Computed values

HSE06 run on In2SeS in P-3m1 finished: theoretical largest gap near E_F = 1.454 eV, theoretical occupied-unoccupied gap = 1.454 eV
HSE06 run on Cd5STe4 in Cm, (010) surface, 9.0 Å film finished: theoretical minimum direct band gap = 2.228 eV